## periclase (MgO), magnesium-site sodium next to magnesium-site titanium (Na_Mg–Ti_Mg), global-minimum configuration found for each charge state
r2SCAN meta-GGA results
remark: the supercell may bias an open shell's anisotropy; not checked against measurements
lowest principal value of the elastic dipole (positive if it expands the crystal) (charge -1, Fermi level at the valence band top): 8.2 eV
middle principal value of the elastic dipole (positive if it expands the crystal) (charge -1, Fermi level at the valence band top): 8.6 eV
highest principal value of the elastic dipole (positive if it expands the crystal) (charge -1, Fermi level at the valence band top): 10.9 eV

## wurtzite ZnO, zinc-site copper next to oxygen-site nitrogen (Cu_Zn–N_O), global-minimum configuration found for each charge state
HSE06 hybrid DFT results
remark: not checked against measurements
lowest principal value of the elastic dipole (positive if it expands the crystal) (charge +2, Fermi level at the valence band top): 10.4 eV
middle principal value of the elastic dipole (positive if it expands the crystal) (charge +2, Fermi level at the valence band top): 19.3 eV
highest principal value of the elastic dipole (positive if it expands the crystal) (charge +2, Fermi level at the valence band top): 21.3 eV

## zinc blende GaP (F4̄3m, no. 216), gallium-site magnesium next to a phosphorus-site vacancy (Mg_Ga–V_P), global-minimum configuration found for each charge state
HSE06 hybrid DFT results
remark: not checked against measurements
lowest principal value of the elastic dipole (positive if it expands the crystal) (charge -1, Fermi level at the valence band top): -10.7 eV
middle principal value of the elastic dipole (positive if it expands the crystal) (charge -1, Fermi level at the valence band top): -8.8 eV
highest principal value of the elastic dipole (positive if it expands the crystal) (charge -1, Fermi level at the valence band top): -0.2 eV

## zinc blende GaAs (F4̄3m, no. 216), gallium-site copper next to gallium-site silicon (Cu_Ga–Si_Ga), global-minimum configuration found for each charge state
HSE06 hybrid DFT results
lowest principal value of the elastic dipole (positive if it expands the crystal) (charge -1, Fermi level at the valence band top): -4.0 eV
middle principal value of the elastic dipole (positive if it expands the crystal) (charge -1, Fermi level at the valence band top): -3.7 eV
highest principal value of the elastic dipole (positive if it expands the crystal) (charge -1, Fermi level at the valence band top): -3.7 eV

## HfSiO₄ (I4₁/amd, no. 141), carbon interstitial defect (Cᵢ), in the energetically most favorable arrangement on its migration route
DFT (PBEsol) results
remark: a rival form or path lies close; not checked against measurements
lowest principal value of the elastic dipole (positive if it expands the crystal) (charge +4, Fermi level at the valence band top): 8.4 eV
middle principal value of the elastic dipole (positive if it expands the crystal) (charge +4, Fermi level at the valence band top): 12.0 eV
highest principal value of the elastic dipole (positive if it expands the crystal) (charge +4, Fermi level at the valence band top): 20.9 eV

## diamond-cubic Ge (Fd-3m), Rh on Ge's site, in its lowest form at each charge
DD-r2SCAN results
lowest principal value of the elastic dipole (positive if it expands the crystal) (charge 0): -4.9 eV
middle principal value of the elastic dipole (positive if it expands the crystal) (charge 0): -3.8 eV
highest principal value of the elastic dipole (positive if it expands the crystal) (charge 0): 3.5 eV

## wurtzite GaN (P6₃mc, no. 186), gallium-site calcium next to nitrogen-site sulfur (Ca_Ga–S_N), global-minimum configuration found for each charge state
HSE06 hybrid DFT results
remark: not checked against measurements
lowest principal value of the elastic dipole (positive if it expands the crystal) (charge 0): 20.5 eV
middle principal value of the elastic dipole (positive if it expands the crystal) (charge 0): 31.4 eV
highest principal value of the elastic dipole (positive if it expands the crystal) (charge 0): 31.4 eV

## m-HfO₂, hafnium-site indium next to oxygen-site sulfur (In_Hf–S_O), global-minimum configuration found for each charge state
DD-r2SCAN results
remark: not checked against measurements
lowest principal value of the elastic dipole (positive if it expands the crystal) (charge +3, Fermi level at the valence band top): 8.5 eV
middle principal value of the elastic dipole (positive if it expands the crystal) (charge +3, Fermi level at the valence band top): 19.5 eV
highest principal value of the elastic dipole (positive if it expands the crystal) (charge +3, Fermi level at the valence band top): 29.9 eV

## rhombohedral perovskite AlLaO₃, oxygen-site nitrogen next to oxygen-site nitrogen (N_O–N_O), global-minimum configuration found for each charge state
r2SCAN meta-GGA results
remark: rough, as the host's stress is far from linear; the supercell may bias an open shell's anisotropy; not checked against measurements
lowest principal value of the elastic dipole (positive if it expands the crystal) (charge +2, Fermi level at the valence band top): 4.1 eV
middle principal value of the elastic dipole (positive if it expands the crystal) (charge +2, Fermi level at the valence band top): 14.9 eV
highest principal value of the elastic dipole (positive if it expands the crystal) (charge +2, Fermi level at the valence band top): 18.1 eV

## zinc blende ZnSe, zinc-site vacancy next to a zinc-site vacancy (V_Zn–V_Zn), global-minimum configuration found for each charge state
r2SCAN meta-GGA results
remark: not checked against measurements
lowest principal value of the elastic dipole (positive if it expands the crystal) (charge -2, Fermi level at the valence band top): -11.2 eV
middle principal value of the elastic dipole (positive if it expands the crystal) (charge -2, Fermi level at the valence band top): -4.3 eV
highest principal value of the elastic dipole (positive if it expands the crystal) (charge -2, Fermi level at the valence band top): -3.2 eV

## diamond cubic Si (Fd3̄m, no. 227), substitutional sulfur next to substitutional tin (S_Si–Sn_Si), global-minimum configuration found for each charge state
r2SCAN meta-GGA results
lowest principal value of the elastic dipole (positive if it expands the crystal) (charge +2, Fermi level at the valence band top): 6.7 eV
middle principal value of the elastic dipole (positive if it expands the crystal) (charge +2, Fermi level at the valence band top): 7.3 eV
highest principal value of the elastic dipole (positive if it expands the crystal) (charge +2, Fermi level at the valence band top): 7.3 eV

## ordered Hf₀.₅Zr₀.₅O₂ (Pc, no. 7), oxygen-site carbon next to hafnium-site strontium (C_O–Sr_Hf), ordered phase of the alloy, minimum-energy defect configuration at each q
DD-r2SCAN results
remark: the supercell may bias an open shell's anisotropy; not checked against measurements
lowest principal value of the elastic dipole (positive if it expands the crystal) (charge -1, Fermi level at the valence band top): 16.9 eV
middle principal value of the elastic dipole (positive if it expands the crystal) (charge -1, Fermi level at the valence band top): 24.1 eV
highest principal value of the elastic dipole (positive if it expands the crystal) (charge -1, Fermi level at the valence band top): 30.0 eV

## 3C-SiC, silicon-site vanadium, global-minimum configuration found for each charge state
DD-r2SCAN results
remark: not checked against measurements
lowest principal value of the elastic dipole (positive if it expands the crystal) (charge 0): 4.8 eV
middle principal value of the elastic dipole (positive if it expands the crystal) (charge 0): 4.8 eV
highest principal value of the elastic dipole (positive if it expands the crystal) (charge 0): 7.3 eV

## wurtzite AlN (P6₃mc, no. 186), aluminum-site lithium next to aluminum-site magnesium (Li_Al–Mg_Al), global-minimum configuration found for each charge state
r2SCAN meta-GGA results
remark: the spin is unsure; not checked against measurements
lowest principal value of the elastic dipole (positive if it expands the crystal) (charge 0): 7.3 eV
middle principal value of the elastic dipole (positive if it expands the crystal) (charge 0): 13.8 eV
highest principal value of the elastic dipole (positive if it expands the crystal) (charge 0): 14.4 eV

## theta-Al₂O₃, aluminum-site hafnium next to an aluminum-site vacancy (Hf_Al–V_Al), global-minimum configuration found for each charge state
HSE06 hybrid DFT results
remark: the supercell may bias an open shell's anisotropy; not checked against measurements
lowest principal value of the elastic dipole (positive if it expands the crystal) (charge -1, Fermi level at the valence band top): -4.1 eV
middle principal value of the elastic dipole (positive if it expands the crystal) (charge -1, Fermi level at the valence band top): 13.8 eV
highest principal value of the elastic dipole (positive if it expands the crystal) (charge -1, Fermi level at the valence band top): 20.1 eV

## α-quartz SiO₂, oxygen-site sulfur next to silicon-site zirconium (S_O–Zr_Si), global-minimum configuration found for each charge state
r2SCAN meta-GGA results
remark: depends on the cell's size; not checked against measurements
lowest principal value of the elastic dipole (positive if it expands the crystal) (charge +2, Fermi level at the valence band top): -11.2 eV
middle principal value of the elastic dipole (positive if it expands the crystal) (charge +2, Fermi level at the valence band top): 4.5 eV
highest principal value of the elastic dipole (positive if it expands the crystal) (charge +2, Fermi level at the valence band top): 19.6 eV